DFT results

## La2InSi2 (P4/mbm)
r2SCAN results
atomic volume: 26 Å³ per atom